Crystal; Space group; Case; Theory; Remark; Electron affinity (EA) [eV]
trigonal SrSn₂Se₃; P3̄m1, No. 164; (101̄0) surface plane, 14.8 Å thick; HSEsol; -; 4.01
orthorhombic Cs₂PdS₂; Immm, No. 71; (010) surface plane, 7.4 Å thick; DFT (LDA); -; 2.30
monoclinic InGa₂AlO₆; C2/c, No. 15; (010) surface plane, 9.0 Å thick; sX-LDA; -; 5.33
NaSnBr₃ (sodium tin tribromide); -; Cl on the Br site (Cl_Br) (next to 3 Na and 3 Sn) in a sheet, 1 in every 12 substituted; r2SCAN+D3(BJ)+SOC; -; 3.84
rhombohedral Ga₅N₂PAs₂; R3m, No. 160; (112̄0) surface plane, 5.5 Å thick; HSEsol; doubtful: the cell's symmetry or starting geometry may have kept it from a lower structure; 4.37
rhombohedral Th₂S₂SeH₂; R3̄m, No. 166; 2D form, 1L; rVV10; -; 4.62
tetragonal SrZnAsF; P4/nmm, No. 129; (100) surface plane, 8.1 Å thick; DFT (LDA); -; 2.93
Rb2H2Te; C2/c; (010) surface, 11.8 Å film; DFT-r2SCAN; -; 0.82